DFT results

MS1 run on ordered In0.875Al0.125As (R3m) (remark: doubtful: it includes the strain energy of another functional's geometry) finished: enthalpy of formation = -0.3 eV per atom
DFT-r2SCAN run on ordered Mg0.75Zn0.25O (Pm-3m), at 5 gigapascals finished: unit-cell parameter a = 4.181 Å, crystallographic density Dx = 4.597 g/cm3, mean NN distance = 2.090 Å, shortest Mg–neighbor distance in the first coordination shell = 2.090 Å, d_max from Mg to its first coordination shell = 2.090 Å, volume change = -2.654 %
DFT-r2SCAN run on RbPSSe2 (Immm) finished: cell volume per atom = 31 Å³/atom
DFT-HSE06 run on ZrV5N6 (P-3m1) finished: calculated energy gap = 0.0 eV
PET-MAD-S 1.6 (machine-learned potential) run on ordered Mg0.2Zn0.8Se (R3m) finished: bulk elastic modulus = 57 GPa
G0W0+BSE run on LaTaO4 (I41/a) (remark: doubtful) finished: exciton binding energy (lowest direct state) = 0.856 eV, energy of the first bright exciton = 6.350 eV, index of refraction n at a wavelength of 589 nm accounting for electron-hole attraction = 2.058
PET-OMat-S (machine-learned potential) run on MgGeO3 ilmenite, +1% uniaxial strain parallel to [0001] finished: average κL at 300 K = 11.16 W m-1 K-1, lattice thermal conductivity perpendicular to the c axis at 300 K = 12.06 W m-1 K-1, lattice thermal conductivity in the c direction at 300 K = 9.353 W m-1 K-1, directionally averaged lattice thermal conductivity at 300 K without isotope scattering = 11.40 W m-1 K-1
DFT-r2SCAN run on ZrCoNiZn (F-43m), +1% uniaxial strain parallel to [111] finished: cell volume per atom = 14 Å³/atom
PET-OMat-S (machine-learned potential) run on CaPbTe2 (R-3m) (remark: without LO-TO splitting) finished: highest Γ-point phonon frequency = 168 1/cm
DFT-PBEsol run on CoAgTe4 (P2/m), at 0.5 gigapascals finished: cell volume per atom = 24 Å³/atom
DFT-HSE06 run on Nb4Rh (I4/m) finished: calculated energy gap = 0.0 eV
AM05 run on Ti4PdPt3Ge4 (P-43m) finished: calculated smallest valence-to-conduction band gap at the same k-point = 0.860 eV
DFT-PBEsol run on Ag4TiTeS3 (Cm) finished: orientationally averaged electronic relative permittivity εr,∞ = 9.042, mean long-wavelength refractive index = 3.007
r2SCAN+rVV10 run on ordered Al0.5Ga0.5S (Cm) (remark: doubtful: it includes the strain energy of another functional's geometry) finished: enthalpy of formation = -0.9 eV per atom
DFT-r2SCAN run on Gd3CuO6 (P-1) finished: enthalpy of formation = -3.0 eV per atom
r2SCAN+D3(BJ)-ATM run on In4N3P (P-43m) finished: cell volume per atom = 18 Å³/atom
DFT-PBEsol run on ordered CuGa0.5Al0.5Te2 (I-4) finished: hole effective mass (harmonic mean over directions) = 0.175 m₀
DFT-PBEsol run on LaCo2As2 (Fmmm) finished: calculated energy gap = 0.0 eV
AM05 run on CsZnScF6 (P312) finished: calculated energy gap = 5.6 eV
r2SCAN+rVV10 run on Y3PtAl3Si2 (P-62m) finished: density of electronic states g(E) within roughly 0.2 eV on either side of the Fermi level = 0.366 states/eV per atom
DFT-r2SCAN run on Rb2K3LiO2Te (Pmm2) finished: enthalpy of formation = -1.3 eV per atom
DFT-PBEsol run on Cu2SiS2Te (Imm2), at 16 gigapascals finished: cell volume per atom = 17 Å³/atom
DFT-PBEsol run on TaRhNiMn (I-4m2) (remark: not the ground state) finished: aggregate compressional wave velocity VP = 5.096 km/s, vt (polycrystal) = 2.625 km/s, Debye temperature from elastic constants = 370.0 K
DFT-PBEsol run on RhPdZnAl (P4mm), -1.5% uniaxial strain parallel to [110] finished: lowest optical phonon frequency at Γ (imaginary shown as negative) = 121.8 1/cm